First-principles data

compound	space group	case	method	remark	calculated VBM–CBM gap [eV]
Ge4 N8 Pb1 Si1	R3m, No. 160	-	r²SCAN	-	1.22
La2Pd2PAsO2	P4mm	-	HSE06	-	0.00
Mg2 Pb1 Sb4 Si1	I-4, No. 82	-0.8% (001) biaxial strain	HSE06	-	0.65
calcium beryllium zinc oxide CaBeZn2O4	I-42m, No. 121	-	HSE06	-	3.92
B19 TiPd	Pmma, No. 51	-	HSE06	-	0.00
niobium aluminum carbide Nb3AlC2	P63/mmc, No. 194	-	r²SCAN+SOC	-	0.00
Cu1 P1 S1	Pnma, No. 62	-	HSE06	doubtful	0.53
S1 Sb2 Se1 Te1	P2/m, No. 10	-	LDA	doubtful: the k-points may have missed a band edge, or a crossing of bands	0.37